Computed values

Within Boltzmann equation in r2SCAN+U, magnesium nickel platinum oxide (MgNiPt2O6) [R3] (temperature: 300) (remark: without scattering by spins) is found to have an isotropically averaged lattice contribution to the thermal conductivity at 300 K (DFT+U, r2SCAN functional) of 37.8 W/mK, a κ_lat along the lowest-conductivity axis (T = 300 K, BTE, r²SCAN+U) of 36.19 W/mK and a ratio of maximum to minimum directional lattice thermal conductivity at 300 K from the Boltzmann transport equation with r2SCAN+U of 1.13.
Within r²SCAN, magnesium chromium iridium sulfide (MgCrIrS4) [Imma] is found to have an E_form of -1.01 eV atom⁻¹.
calcium yttrium phosphide (Ca2YP2) [P-3m1] was studied in r²SCAN, where its E_form equals -1.35 eV atom⁻¹.
platinum zirconium oxide (PtZrO4) [Cmmm] was studied in r²SCAN, where its V/N equals 11.9 Å³/atom.